DFT results

Crystal; Functional; Remark; Vth shift [V]; Additional thickness [Å]; Excess energy per cation over the crystalline oxide [eV]
a-SiO₂/largely crystalline HfO₂ stack with a dipole layer of 75% La/25% Ga oxide; r²SCAN; a learned potential made the glass; -0.557; 2.722; -0.411